First-principles data

According to scalar-relativistic r2SCAN, an isolated neutral N–Ti atom pair (lowest electronic state found, positive if the Ti end is positive) has a dipole at 0.35 Å internuclear separation of 1.04 D, a dipole at 0.4 Å internuclear separation of -0.12 D, a dipole at 0.45 Å internuclear separation of -1.01 D, a dipole at 0.5 Å internuclear separation of -1.62 D, a dipole at 0.6 Å internuclear separation of -2.45 D and a dipole at 0.7 Å internuclear separation of -3.34 D.
At the PBE0-D3(BJ) level, gaseous W(iBu)F5 shows a dipole moment of the molecule, μ of 2.80 D, an E(HOMO) of -8.89 eV, a calculated HOMO–LUMO gap of 5.09 eV, a zero-point correction of 351.2 kJ/mol, a S° at T = 298 K of 474 J/(mol K) and a harmonic wavenumber of the strongest infrared band of 688 cm-1.
According to scalar-relativistic r2SCAN, an isolated neutral Sc–Mn atom pair (lowest electronic state found, positive if the Mn end is positive) has a dipole at 0.5 Å internuclear separation of 2.97 D, a dipole at 0.6 Å internuclear separation of -3.90 D, a dipole at 0.7 Å internuclear separation of -4.29 D, a dipole at 0.8 Å internuclear separation of -0.40 D, a dipole at 0.9 Å internuclear separation of 1.13 D and a dipole at 1 Å internuclear separation of 0.95 D.
At the rev-vdW-DF2 level, gaseous In(C6H14PSe2)3 (C6H14PSe2 has SMILES CC(C)P(=[Se])([Se-])C(C)C) (from the crystal with space group P21/c, 4 formula units per primitive cell, hypothetical packing copied from the Ga analogue) shows a magnitude of the molecular dipole of 0.08 D and an In-Se bond length (avg.) of 2.788 Å.
At the PBE0-D3(BJ) level, gaseous Cu(acac)(PMe3) (acac: acetylacetonato) shows a dipole moment of the molecule, μ of 3.49 D, an E(HOMO) of -5.52 eV, a calculated HOMO–LUMO gap of 5.09 eV, a zero-point correction of 595.5 kJ/mol, a S° at T = 298 K of 558 J/(mol K) and a harmonic wavenumber of the strongest infrared band of 1657 cm-1.
According to ωB97M-V without VV10//ωB97X-D3(BJ), gaseous SiH2Ph (name: dihydrido(phenyl)silicon) has a permanent dipole moment (PDM) of 1.02 D.
At the PBE0-D3(BJ) level, gaseous MoF5(NCO) shows a dipole moment of the molecule, μ of 1.86 D, an E(HOMO) of -10.35 eV, a calculated HOMO–LUMO gap of 4.94 eV, a zero-point correction of 67.8 kJ/mol, a S° at T = 298 K of 407 J/(mol K) and a harmonic wavenumber of the strongest infrared band of 2344 cm-1.
According to PBE0-D3(BJ), gaseous MoF has a dipole moment of the molecule, μ of 3.45 D, an E(HOMO) of -5.86 eV, a calculated HOMO–LUMO gap of 3.68 eV, a zero-point correction of 3.7 kJ/mol, a S° at T = 298 K of 247 J/(mol K) and a harmonic wavenumber of the strongest infrared band of 623 cm-1.
At the ωB97X-D3(BJ) level, gaseous MoClF5 shows an electric dipole magnitude of 0.99 D.
At the ωB97M-V without VV10//ωB97X-D3(BJ) level, gaseous SnMe(OMe)3 (name: trimethoxo(methyl)tin) shows a permanent dipole moment (PDM) of 0.14 D.
At the ωB97M-V without VV10//ωB97X-D3(BJ) level, gaseous FeF2(CO) (name: carbonyldifluoroiron) shows a permanent dipole moment (PDM) of 2.60 D.
According to scalar-relativistic r2SCAN, an isolated neutral K–Ba atom pair (lowest electronic state found, positive if the Ba end is positive) has a dipole at 2 Å internuclear separation of -1.22 D, a dipole at 2.2 Å internuclear separation of -0.90 D, a dipole at 2.4 Å internuclear separation of -0.95 D, a dipole at 2.6 Å internuclear separation of -1.21 D, a dipole at 2.8 Å internuclear separation of -1.54 D and a dipole at 3 Å internuclear separation of -1.87 D.
At the scalar-relativistic r2SCAN level, an isolated neutral P–Rb atom pair (lowest electronic state found, positive if the Rb end is positive) shows a dipole at 0.5 Å internuclear separation of 1.52 D, a dipole at 0.6 Å internuclear separation of 3.42 D, a dipole at 0.7 Å internuclear separation of 3.87 D, a dipole at 0.8 Å internuclear separation of 3.72 D, a dipole at 0.9 Å internuclear separation of 3.37 D and a dipole at 1 Å internuclear separation of 3.21 D.
According to ωB97M-V without VV10//ωB97X-D3(BJ), gaseous Rh(O)H (name: hydridooxorhodium) has a permanent dipole moment (PDM) of 3.49 D.
At the ωB97M-V without VV10//ωB97X-D3(BJ) level, gaseous (CH2SiH3)2 (name: 1,4-disilabutane) shows a permanent dipole moment (PDM) of 0.00 D and an isotropic static electronic polarizability of 12.4 Å³.
At the ωB97M-V without VV10//ωB97X-D3(BJ) level, gaseous GeH2Me2 (name: dimethylgermane) shows a permanent dipole moment (PDM) of 0.67 D.
According to ωB97M-V without VV10//ωB97X-D3(BJ), gaseous Co(allyl)(CO) (name: (allyl)(carbonyl)cobalt) has a permanent dipole moment (PDM) of 0.43 D.
At the ωB97X-D3(BJ) level, gaseous RhH(SiHCl2)(MeCp) shows an electric dipole magnitude of 2.65 D.
According to PBE0-D3(BJ), gaseous Cu(acac)(PEt3) (acac: acetylacetonato) has a dipole moment of the molecule, μ of 3.26 D, an E(HOMO) of -5.48 eV, a calculated HOMO–LUMO gap of 5.02 eV, a zero-point correction of 822.0 kJ/mol, a S° at T = 298 K of 639 J/(mol K) and a harmonic wavenumber of the strongest infrared band of 1657 cm-1.
According to ωB97M-V without VV10//ωB97X-D3(BJ), gaseous Si(OH)(OEt)3 (name: triethoxy(hydroxy)silane) has a permanent dipole moment (PDM) of 0.40 D.
At the ωB97X-D3(BJ) level, gaseous Nb(SiBrF2)Br4 shows an electric dipole magnitude of 1.08 D.
At the scalar-relativistic r2SCAN level, an isolated pair of neutral Cl and Cr atoms (lowest electronic state found, positive if the Cr end is positive) shows a dipole at 1.8 Å internuclear separation of 2.76 D and a dipole at 2 Å internuclear separation of 3.67 D.
According to rev-vdW-DF2, gaseous Zr(C12H20N)(C7H7) (C12H20N has SMILES CC(C)(C)c1ccc(C(C)(C)C)[n-]1, C7H7 has SMILES C1=CC=C[CH-]C=C1) (from the crystal with space group P21/c, 4 formula units per primitive cell) has a magnitude of the molecular dipole of 2.27 D, a Zr-N bond length (avg.) of 2.375 Å and a Zr-C bond length (avg.) of 2.409 Å.
According to PBE0-D3(BJ), gaseous TaEt3 (remark: a ground state's spin is unsure) has a dipole moment of the molecule, μ of 0.51 D, an E(HOMO) of -4.23 eV, a calculated HOMO–LUMO gap of 3.65 eV, a zero-point correction of 490.7 kJ/mol, a S° at T = 298 K of 467 J/(mol K) and a harmonic wavenumber of the strongest infrared band of 3038 cm-1.
According to ωB97M-V without VV10//ωB97X-D3(BJ), gaseous ZrBr2 (name: zirconium dibromide) has a permanent dipole moment (PDM) of 1.68 D.
At the ωB97M-V without VV10//ωB97X-D3(BJ) level, gaseous SnI2 (name: tin diiodide) shows a permanent dipole moment (PDM) of 2.41 D.
According to ωB97M-V without VV10//ωB97X-D3(BJ), gaseous MoCpMe(CO)3 (name: tricarbonyl(cyclopentadienyl)(methyl)molybdenum) has a permanent dipole moment (PDM) of 3.56 D.
At the scalar-relativistic r2SCAN level, an isolated neutral Ba–Pb atom pair (lowest electronic state found, positive if the Pb end is positive) shows a dipole at 0.9 Å internuclear separation of 0.57 D, a dipole at 1 Å internuclear separation of -1.36 D, a dipole at 1.1 Å internuclear separation of -2.94 D, a dipole at 1.2 Å internuclear separation of -4.34 D, a dipole at 1.3 Å internuclear separation of -5.48 D and a dipole at 1.4 Å internuclear separation of -6.27 D.
At the PBE0-D3(BJ) level, gaseous GeCl3(OiPr) shows a dipole moment of the molecule, μ of 2.04 D, an E(HOMO) of -8.72 eV, a calculated HOMO–LUMO gap of 6.89 eV, a zero-point correction of 269.9 kJ/mol, a S° at T = 298 K of 449 J/(mol K) and a harmonic wavenumber of the strongest infrared band of 999 cm-1.
At the ωB97X-D3(BJ) level, gaseous RhCl(CO)4 shows an electric dipole magnitude of 4.04 D.
According to ωB97M-V without VV10//ωB97X-D3(BJ), gaseous GaMe2(Me-amd) (name: (N,N'-dimethylacetamidinato)dimethylgallium) has a permanent dipole moment (PDM) of 2.98 D.
At the PBE0-D3(BJ) level, gaseous [ZnPh2]2 shows a dipole moment of the molecule, μ of 0.53 D, an E(HOMO) of -6.90 eV, a calculated HOMO–LUMO gap of 5.72 eV, a zero-point correction of 951.8 kJ/mol, a S° at T = 298 K of 697 J/(mol K) and a harmonic wavenumber of the strongest infrared band of 719 cm-1.